First-principles data

Formula; Symmetry; System; Method; Remark; Result
ZrHfO4; Pc; Rh-on-Hf substitution, net spin moment: 0 μB for charge -1, 1 μB for charge -2; DFT (r2SCAN); -; "mass-weighted structural difference ΔQ = (Σ m_i ΔR_i²)^½ between charge states -1 and -2 3.08 amu^½ Å; peak atomic displacement for the -1/-2 charge-state pair 0.38 Å"
Cl_i point defect near the interface of a-HfO2 on a-In3GaZn2O8; -; interface 2, 0.3 Å into a-In3GaZn2O8, charge +1: bonded to 1 O + 1 Zn, charge -1: bonded to 2 Hf + 1 Zn; hybrid DFT (HSE06); "one site in one model; a metastable level; the glass itself may hold the carrier; includes a wider rearrangement of the stack; not converged with the cell's size; this method missed its lab check; includes rebonding"; mass-weighted atomic displacement on charge capture or emission, ΔQ (+1/0) 14.3 amu^½ Å
InGaZnO4; P2/m; Al on Ga's site next to interstitial F, with its cations ordered, net spin 3 μB at charge +2 and 2 μB at charge +1; hybrid DFT (HSE06); the same atoms are lower as another defect; "mass-weighted structural difference ΔQ = (Σ m_i ΔR_i²)^½ between charge states +2 and +1 3.59 amu^½ Å; peak atomic displacement for the +2/+1 charge-state pair 0.30 Å"
alpha-quartz SiO2; P3221; Sn-on-Si substitution paired with a vacant Si site, net spin moment: 0 μB for charge -2, 1 μB for charge -3; DD-r²SCAN; "the same atoms are lower as another defect; it has rearranged away from the named sites; one charge is never the lowest (negative U); an unsure charge correction"; "mass-weighted structural difference ΔQ = (Σ m_i ΔR_i²)^½ between charge states -2 and -3 10.81 amu^½ Å; peak atomic displacement for the -2/-3 charge-state pair 1.24 Å"
rutile TiO2; -; Os-on-Ti substitution, net spin moment: 1 μB for charge -1, 0 μB for charge -2; DD-r²SCAN; "the spin is unsure; depends on the cell's size"; "mass-weighted structural difference ΔQ = (Σ m_i ΔR_i²)^½ between charge states -1 and -2 2.69 amu^½ Å; peak atomic displacement for the -1/-2 charge-state pair 0.12 Å"
monoclinic HfO2; P21/c; interstitial H next to interstitial O, net spin 1 μB at charge +2 and 0 μB at charge +1, in a metastable form at charge +1; HISS; "the pair isn't bound at some charges; one charge is only metastable"; "mass-weighted structural difference ΔQ = (Σ m_i ΔR_i²)^½ between charge states +2 and +1 6.23 amu^½ Å; peak atomic displacement for the +2/+1 charge-state pair 0.84 Å"
interstitial O near the interface of SiO2 on the polar faces of GaN; -; 0.8 Å into the amorphous SiO2 from interface 1, the Ga face, (0001), of GaN against SiO2, bonded to 2 Ga + 1 Si at charge +1, bonded to 1 Ga + 1 Si at charge -2; hybrid DFT (HSE06); "one site in one model; the defect moves or rebonds away from this site; this method missed its lab check; includes rebonding"; mass-weighted atomic displacement on charge capture or emission, ΔQ (0/-2) 11.4 amu^½ Å
A-type La2O3; -; Cr-on-La substitution, net spin moment: 2 μB for charge +1, 3 μB for charge 0; hybrid DFT (HSE06); -; "mass-weighted structural difference ΔQ = (Σ m_i ΔR_i²)^½ between charge states +1 and 0 3.02 amu^½ Å; peak atomic displacement for the +1/0 charge-state pair 0.24 Å"
monoclinic ZrO2; P21/c; Se on O's site, on the O site with 3 Zr neighbours at a mean 2.09 Å, net spin 0 μB at charge 0 and 1 μB at charge -1; DFT (r2SCAN); one charge would lose its carrier to a band; "mass-weighted structural difference ΔQ = (Σ m_i ΔR_i²)^½ between charge states 0 and -1 1.28 amu^½ Å; peak atomic displacement for the 0/-1 charge-state pair 0.13 Å"
diamond (C); -; substitutional N impurity, net spin moment: 1 μB for charge 0, 0 μB for charge -1; DFT (r2SCAN); -; "mass-weighted structural difference ΔQ = (Σ m_i ΔR_i²)^½ between charge states 0 and -1 0.53 amu^½ Å; peak atomic displacement for the 0/-1 charge-state pair 0.12 Å"
ZnTe; F-43m; Fe-on-Zn substitution, net spin moment: 4 μB for charge 0, 3 μB for charge -1; DD-r²SCAN; -; "mass-weighted structural difference ΔQ = (Σ m_i ΔR_i²)^½ between charge states 0 and -1 1.91 amu^½ Å; peak atomic displacement for the 0/-1 charge-state pair 0.05 Å"
c-Si; -; substitutional As impurity paired with interstitial Si, net spin moment: 0 μB for charge +3, 1 μB for charge +2; DFT (r2SCAN); "one charge is never the lowest (negative U); the pair isn't bound at some charges; one charge would lose its carrier to a band"; "mass-weighted structural difference ΔQ = (Σ m_i ΔR_i²)^½ between charge states +3 and +2 2.70 amu^½ Å; peak atomic displacement for the +3/+2 charge-state pair 0.46 Å"
zinc-blende GaAs; F-43m; S on As's site next to a vacancy of As, net spin 1 μB at charge +1 and 0 μB at charge 0; HISS; one charge is never the lowest (negative U); "mass-weighted structural difference ΔQ = (Σ m_i ΔR_i²)^½ between charge states +1 and 0 10.43 amu^½ Å; peak atomic displacement for the +1/0 charge-state pair 0.87 Å"
zinc-blende GaP; F-43m; Pd on Ga's site, net spin 2 μB at charge +1 and 3 μB at charge 0; DFT (r2SCAN); the spin is unsure; "mass-weighted structural difference ΔQ = (Σ m_i ΔR_i²)^½ between charge states +1 and 0 1.20 amu^½ Å; peak atomic displacement for the +1/0 charge-state pair 0.06 Å"
diamond-cubic Ge; -; substitutional Al impurity paired with a substitutional In impurity, net spin moment: 0 μB for charge 0, 1 μB for charge -1; hybrid DFT (HSE06); the pair isn't bound at some charges; "mass-weighted structural difference ΔQ = (Σ m_i ΔR_i²)^½ between charge states 0 and -1 1.93 amu^½ Å; peak atomic displacement for the 0/-1 charge-state pair 0.12 Å"
O interstitial near the o-Hf0.5Zr0.5O2(100)/a-SiO2 interface; -; 0.4 Å into the orthorhombic Hf0.5Zr0.5O2 from interface 2, bonded to 1 Hf + 1 Si + 1 Zr at charge +2, bonded to 1 Hf + 1 Si + 1 Zr at charge -2; hybrid DFT (HSE06); "one site in one model; its rebonding leaves an atom further out short of a bond; the defect moves or rebonds away from this site; its depth differs with its charge; this method missed its lab check; includes rebonding"; mass-weighted atomic displacement on charge capture or emission, ΔQ (+2/+1) 8.8 amu^½ Å